DFT results

compound, space group, system, method, remark, result
CdSe, P63mc, "Zn on Cd's site at the I2 stacking fault on (0001), charge 0", HSE06 on r2SCAN geometries (VASP), not checked against measurements, "E_seg at the site nearest the fault plane, negative for binding -0.003 eV; segregation energy at the lowest-energy site near the fault (negative = bound) -0.001 eV"
non-crystalline In-Ga oxide of metal composition In:Ga = 1:5, -, "O atom (bonded to 3 Ga at 1.82 to 1.94 Å), defect-free quenched configuration #4", LAK on r2SCAN geometries, such values missed their lab check; a learned potential made the glass, NQCC C_Q for ¹⁷O 3.97 MHz
4H-SiC, P63mc, "Si on C's site next to a vacancy of C, 4H polytype, charge -1, C1 symmetry, local vibrational mode: the highest of 2, mainly a stretch of Si-Si, in a phonon gap", RPBE at r2SCAN's lattice, "its lab check passed, but had no case like this", harmonic wavenumber ν̃ 648 1/cm
third intermediate in the aqueous cleavage of the Si-N bond of Si(NH2)3-N(CH3)SiH3 (a cluster model of SiCN) by HF with H3O⁺, -, "3 further explicit waters, etchant at 1 mol/L, its parts already together, associative path; at this point: adduct", B3LYP-D4/C-PCM, -, Si–O bond distance (new bond) 1.637 angstrom; entering group–reaction centre–leaving group bond angle 124 deg
fluorinated monoclinic ZrO₂(-111) surface at a F coverage of 18.0 nm⁻², -, "ligand transfer F* + NbCl5 → Cl* + NbFCl4, which hands Cl to a top Zr atom (originally bonded to 5 F and 3 O), cell area 1.33 nm²", r2SCAN+rVV10, "other bonds change too; the product has a lower form; the starting site has a lower form; the surface is metastable, as it has a lower form", bond distance of the new Cl–Zr bond in the final state 2.61 angstrom
non-crystalline In-Zn oxide of metal composition In:Zn = 1:5, -, "O atom (bonded to 5 Zn; to 4 Zn without the defect; 3.53 Å from the defect) at an O vacancy with one H 4.0 Å away (charge -1; as H on metal; the missing O was bonded to 4 Zn; the metals nearest to the vacant site are In at 1.9 Å, Zn at 2.0 Å, Zn at 2.0 Å, Zn at 2.0 Å and In at 3.2 Å)", r²SCAN, "such values missed their lab check; a learned potential made the glass; it may ionize in a larger cell; metals trap two of the electrons, and in HSE06 such forms are almost never as stable as charge +1", NQCC C_Q for ¹⁷O -2.70 MHz; quadrupolar asymmetry 0.09
alpha-Al2O3, R-3c, "Ge on Al's site next to interstitial O, charge 0, spin 1/2, about C1 symmetry, nucleus: Ge with 6 O at 1.83 to 2.03 Å, part of the defect, 2.77 Å from the atom with the most spin", r2SCAN on HSE06 geometries, this charge is never the stable one, ⁷³Ge quadrupolar coupling constant 30.3 MHz; ∫(ρ↑ − ρ↓) dV over the atom's Voronoi cell -0.006 electrons
zincblende GeSi, -, "palladium dopant on a silicon site, an ordered alloy, charge +1, spin 1/2, about C3v symmetry, nucleus: Si with 4 Ge at 2.40 Å, 10.02 Å from the atom with the most spin, mean of 3 alike", DD-PBE0 on HSE06 geometries, sensitive to the k-mesh, ∫(ρ↑ − ρ↓) dV over the atom's Voronoi cell 0.008 electrons
anatase TiO2, I41/amd, "Cr on Ti's site, charge +2, spin 1, about Cs symmetry, nucleus: Ti with 6 O at 1.86 to 2.02 Å, 3.0 Å from the atom with the most spin, mean of 2 alike", r2SCAN on HSE06 geometries, "hardly checked against measurements for such a metal; a lower, rearranged state exists; the ground state is unsure; in a test radical the isotropic part was over 25% off the all-electron value", isotropic hyperfine parameter a for ⁴⁷Ti -4.03 MHz; ⁴⁷Ti anisotropic hyperfine coupling b (A∥ = a + 2b) -0.34 MHz
Al₇BN₈, "Cm, no. 8", "palladium dopant on a boron site, ordered alloy", r²SCAN, this charge state isn't settled, "d_min(Pd–N), q = 0 2.12 angstrom; magnitude of the Pd displacement from its lattice site for defect charge 0 0.11 angstrom; d_min(Pd–N), q = -1 2.18 angstrom; magnitude of the Pd displacement from its lattice site for defect charge -1 0.19 angstrom"
Co cluster (n = 4) deposited on α-cristobalite SiO₂(101) with 4.9 Q³ (single) silanols per nm², -, "lowest-energy isomer identified, without surface reaction", r2SCAN+rVV10, this method missed its lab check; may include a change of the surface itself; rests on an intact structure that is metastable against reacting with the surface, dissociation energy for loss of one atom as an isolated adatom 2.43 eV
non-crystalline In-Zn oxide of metal composition In:Zn = 1:2, -, "O atom (neighbours Zn at 1.90 Å (which has 5 O), Zn at 1.99 Å (5 O), In at 2.12 Å (6 O), In at 2.27 Å (5 O)), pristine structure from quench run 7, 1 eV line broadening, absolute energy scale set by the measured peak of ZnO", r2SCAN with half a core hole, such values missed their lab check; a learned potential made the glass, "oxygen K-edge XAS onset (0.25 Mb cross-section threshold) 531.96 eV; spectral centroid Ec of the oxygen K-edge absorption in the range 528 to 548 eV 538.86 eV; position of the 1st of 4 absorption peaks at the O K edge 535.0 eV; O K-edge XAS peak position (peak 2 of 4) 536.5 eV; E_peak (O K-edge absorption, peak 3 of 4) 542.6 eV; X-ray absorption peak energy Ep (O K edge, 4th of 4 peaks) 547.0 eV"
"MgZnO₂ (space group 26, Pmc2₁) with an Hf concentration of 6.6×10²⁰ cm⁻³ on Mg sites (3.12% of them)", -, "chemically ordered alloy, periodic neutral impurities, r2SCAN lattice of the undoped host, spin-orbit coupling neglected", TASK on r2SCAN geometries, the same calculation in HSE06 missed its lab check, "computed ΔEg (undoped host, same electron density, jellium background) -0.094 eV; optical band gap widening (undoped host, same electron concentration, jellium background) 0.950 eV; optical effective mass m*_opt of the dopant-free host with as many extra electrons and a uniform neutralizing background 0.511 mₑ; Drude plasma frequency of the pristine host with the same electron concentration and a uniform compensating background 1.89 eV"
rutile GeO₂, "P4₂/mnm, no. 136", "silicon dopant on a germanium site next to an aluminum dopant on a germanium site, C2v-symmetric defect, net charge -1", r²SCAN, -, ⟨d(Si–O)⟩ over 4 O neighbors of the defect Si 1.789 angstrom; ⟨d(Al–O)⟩ over 6 O neighbors of the defect Al 1.899 angstrom; total magnetic moment (spin contribution) 0 Bohr magnetons
gas-phase dissociative ionization e⁻ + Hf(OMe)4(SMe2) → Hf(OMe)3(SMe2)⁺ + OCH3 + 2 e⁻, -, -, B2GP-PLYP-D3(BJ)//ωB97X-D3(BJ), not checked against measurements, thermodynamic threshold energy at 0 K 9.24 eV
beta-N₄Si₃, -, "interstitial hydrogen next to a carbon dopant on a nitrogen site, at the N site with 3 Si neighbors (average distance 1.73 Å), spin moment 0 μB in the +2 charge state and 1 μB in the +1 charge state, with the +1 charge state in a metastable structure", HSE06, one charge is never the lowest (negative U); the pair isn't bound at some charges, "mass-weighted displacement ΔQ between charge states +2 and +1 3.35 amu^½ Å; max. atomic displacement, +2/+1 0.61 angstrom"
wurtzite AlN co-doped with Mg (16.7% of cation sites) and Zr (16.7% of cation sites), -, "biaxially strained (-1%) (0001) film, single Al₃₂Mg₈Zr₈N₄₈ SQS, coherent polarization reversal through the layered hexagonal phase", GGA-PBEsol, not checked against measurements, "ferroelectric switching energy barrier 284.6 meV per formula unit; energy of the switched state referenced to the as-built state, dopants staying on the same sites -5.8 meV per formula unit; Psp (half the switching charge along c) 119.8 μC/cm2"
non-crystalline In–Ga–Zn oxide with [In]:[Ga]:[Zn] = 2:2:1, -, hydroxyl's O at interstitial H (charge +1), HSE06 on r2SCAN geometries, such values missed their lab check; a learned potential made the glass; some sites include a lasting rearrangement of the glass, "magnitude of the ¹⁷O quadrupole coupling constant C_Q (e²qQ/h), mean of 4 sites bonded to 3 In 4.31 MHz"
gaseous Ti(SiMe3)(OMe)3, -, name: trimethoxo(trimethylsilyl)titanium, ωB97M-V//ωB97X-D3(BJ), -, weight of Si-centered 3p orbitals in the vertical-ionization hole orbital 35 %; weight of Ti-centered 3d orbitals in the vertical-ionization hole orbital 33 %; weight of C-centered 2p orbitals in the vertical-ionization hole orbital 9 %; weight of Ti-centered 4s orbitals in the vertical-ionization hole orbital 8 %; weight of H-centered 1s orbitals in the vertical-ionization hole orbital 6 %; ionized-orbital character not attributable to occupied free-atom shells (vertical ionization) 4 %
Cl at the Σ17 (530)[001] symmetric tilt grain boundary in bcc W, -, "substituting for W, 3.42 solute atoms per nm²", PBEsol + SOC + Landauer transport, the same calculation in r2SCAN missed its lab check on pure metals' clean boundaries; the solute changed the boundary's structure; may not be converged, solute contribution to the specific grain boundary resistance 0.36 fΩ m²; resistance-area product 1.98 fΩ m²; mean reflection coefficient for electrons 60.8 %; Landauer G/A 0.3064 ×10¹⁵ S/m²
monoclinic-phase HfO₂ (P21/c) with 3.12% of anion sites occupied by Se, -, "Hf₃₂O₆₂Se₂ periodic cell, no epitaxial constraint, relaxed lattice", r²SCAN, not checked against measurements, total energy relative to the ferroelectric orthorhombic phase (Pca21) -70.1 meV per formula unit
ZrCl₄ on the GaAs(100)-(2×2):As-S dimer surface, -, "not dissociated, surface concentration 0.78E14 cm-2", HSE06-D3//r2SCAN+rVV10, not checked against measurements, "energy of adsorption, negative when adsorption is favorable -1.22 eV"
amorphous In-Ga-Zn oxide (In:Ga:Zn = 5:1:6), -, "Zn atom (bonded to 4 O; 3.50 Å from the defect) at an O vacancy with one H 2.5 Å away (charge -1; as H on metal; the missing O was bonded to 2 In and 2 Zn; the metals nearest to the vacant site are In at 1.6 Å, In at 1.9 Å, In at 2.5 Å, Zn at 2.5 Å and Zn at 2.8 Å)", r²SCAN, "such values missed their lab check; a learned potential made the glass; it may ionize in a larger cell; metals trap two of the electrons, and in HSE06 such forms are almost never as stable as charge +1; includes a lasting rearrangement of the glass; the sign means little, as η is near 1", ⁶⁷Zn C_Q 10.4 MHz; quadrupolar asymmetry 0.98
bare Ru(0001), -, "band of the symmetric W-C stretch of C bonded to O and W (one mode per cell) at the reacting site before the step W(CO)5* → W(CO)4* + CO* (earlier: W(CO)6 dissociates at its bond to CO), 1.0 nm² cell", GGA-PBEsol, not checked against measurements, "infrared intensity I⊥ (per cell, field perpendicular to the surface plane) 4.6 km/mol"
o-HfO₂, "Pca2₁, no. 29", "carbon dopant on an oxygen site next to a carbon dopant on an oxygen site, charge -1, spin 1/2, on the O site with 4 Hf at a mean 2.18 Å and the O site with 4 Hf at a mean 2.18 Å, about C1 symmetry, nucleus: Hf with 6 O at 2.05 to 2.27 Å and 1 C at 2.33 Å, 3.56 Å from the atom with the most spin", DD-PBE0 on HSE06 geometries, the electron may be partly the host's own, ∫(ρ↑ − ρ↓) dV over the atom's Voronoi cell 0.053 electrons
an extra Pt atom in amorphous InGaZnO4, -, "charge +4, mean over cells' lowest sites", r²SCAN, this method missed its lab check; a learned potential made the glass, distance between Pt and the closest atom 1.99 angstrom
parallel bilayer of GaSe with its upper layer shifted 5/12 of the cell's long diagonal from AbbA AbbA stacking, -, "under a vertical pressure of 4 GPa, sites lettered from the bottom, anions in capitals, AbbA BccB is at 1/3", r2SCAN+rVV10, not checked against measurements, energy (enthalpy) relative to AbbA BccB stacking 25.69 meV per unit cell; van der Waals gap (distance between facing atomic planes) 2.897 angstrom; potential step ΔV (upper minus lower vacuum) -29.8 mV
"(Bi, Na) co-doped BaZrO₃ perovskite (1 Bi and 1 Na on Ba sites per 8 f.u.)", -, "configuration: lowest-energy found, stress: none, space group: Pm", DD-PBE0 on r2SCAN+rVV10 geometries, not checked against measurements, computed band-gap energy 5.16 eV
polar Pca2₁ phase of ZrO₂ with 6.25 cat.% Ga and compensating vacancies on 1.56% of O sites, -, "(111)-oriented film at 0% epitaxial strain, biaxial, one Zr₃₀Ga₂O₆₃ special quasirandom structure, uniform switching through the Pbcm phase, oxygen ions passing through the cation planes", HSE06 on r2SCAN+rVV10 geometries, not checked against measurements, ferroelectric switching energy barrier 159.1 meV per formula unit
non-crystalline In–Ga–Zn oxide with [In]:[Ga]:[Zn] = 3:1:1, -, "In atom (neighbours O at 2.10, 2.16, 2.21, 2.33 and 2.41 Å; H at 1.93 Å; nearest metal Zn at 2.85 Å; 1.93 Å from the defect) at an O vacancy holding one H (charge 0; as H on metal; the missing O was bonded to 2 In and 1 Zn; nearest metals In at 1.9 Å, Zn at 2.0 Å, In at 2.5 Å, Ga at 3.3 Å and In at 3.5 Å)", LAK on r2SCAN geometries, not checked against measurements; a learned potential made the glass; it may ionize in a larger cell; the isotropic part lacks core polarization; this form is never the stable one in HSE06, a_iso(¹¹⁵In) 201 MHz; principal value of A(¹¹⁵In) with the smallest magnitude 190 MHz; principal ¹¹⁵In hyperfine coupling constant of intermediate magnitude 191 MHz; principal value of A(¹¹⁵In) with the largest magnitude 223 MHz
a free-standing (101) film of 6 cation layers cut from tetragonal (P42/nmc) HfO2, -, "indexed on a 3.6 × 3.6 × 5.2 Å cell, bare, doped with 2 Dy for Hf and 1 O vacancy per 45 Å² cell, dopants in the outermost cation layer", r2SCAN+rVV10, not checked against measurements; the doped film is only metastable, "average bond-vector distortion on doping, cation layer 1 counted from the dopant side 0.40 angstrom; average bond-vector distortion on doping, cation layer 2 counted from the dopant side 0.43 angstrom; average bond-vector distortion on doping, cation layer 3 counted from the dopant side 0.11 angstrom; average bond-vector distortion on doping, cation layer 4 counted from the dopant side 0.04 angstrom; average bond-vector distortion on doping, cation layer 5 counted from the dopant side 0.01 angstrom; average bond-vector distortion on doping, cation layer 6 counted from the dopant side 0.02 angstrom"
non-crystalline Ga-Zn oxide of metal composition Ga:Zn = 5:1, -, "Ga atom (bonded to 5 O; 2.48 Å from the defect) at an O vacancy holding two H (charge +2; as one H on metal and a hydroxyl; the missing O was bonded to 3 Ga; nearest metals Ga at 1.9 Å, Ga at 2.0 Å, Ga at 2.1 Å, Zn at 3.0 Å and Ga at 3.1 Å)", r²SCAN, such values missed their lab check; a learned potential made the glass, ⁷¹Ga quadrupole coupling C_Q (eQV_zz/h) 14.9 MHz; quadrupolar asymmetry 0.62